Computed values

Task: estimate the r2SCAN meta-GGA result for vacancy-assisted Sn migration in orthorhombic nickel monosilicide (NiSi) [Pnma, #62] (Si sublattice, paired with V_Si, lattice parameters b < a < c).
Answer: net atomic charge of Sn from Bader analysis, lowest-energy state 0.59 e, μ(Sn) in the lowest-energy state 0.0 μB, ΔV_rel (ground state) 3.8 Å3, shortest Sn-Ni distance in the lowest-energy state 2.40 Å and shortest Sn-Si distance in the lowest-energy state 2.70 Å

Q: What does r2SCAN meta-GGA give for an O atom (bonded to 3 In; 2.99 Å from the defect) at interstitial H (charge -1; as a hydroxyl; nearest metals In at 2.6 Å, In at 2.7 Å, In at 2.7 Å, In at 3.2 Å and In at 3.2 Å) in non-crystalline In2O3 (remark: not checked against measurements; a learned potential made the glass; it may ionize in a larger cell; metals trap two of the electrons, and in HSE06 such forms are almost never as stable as charge +1; includes a lasting rearrangement of the glass; without the cell's charged background, about 0.2 eV higher per unit of positive charge; with the core hole its sign may differ)?
A: The ΔEB(O 1s, initial state) with respect to the pristine-film O average is 0.19 eV and the initial-state chemical shift of the O 1s XPS binding energy from the same atom's defect-free value is 0.29 eV.

Q: What does DD-RSH-CAM give for a substitutional B impurity at the Ba site (BBa) in rhombohedral BTO [R3m, #160] (remark: not converged with the cell's size; this method missed its lab check on levels)?
A: The ZPL energy for hole capture by the 0 charge state is 3.75 eV, the dFC (hole capture, initial charge state 0) is 1.10 eV, the mean phonon energy Eph for capture of a hole by the 0 charge state is 85 meV, the Huang–Rhys factor (lower bound) for hole capture in the 0 charge state is 13.0, the classical hole capture barrier from the configuration coordinate diagram (initial charge 0) is 1.58 eV and the Eem (radiative h⁺ capture, initial charge 0) is 2.64 eV.

Task: estimate the r²SCAN+rVV10 result for wurtzite AlN with Sc on 16.7% of the cation sites ((0001) film at -2% biaxial strain, one quasi-random Al40Sc8N48 cell) (remark: not checked against measurements).
Answer: a 3.116 Å and c lattice parameter 5.080 Å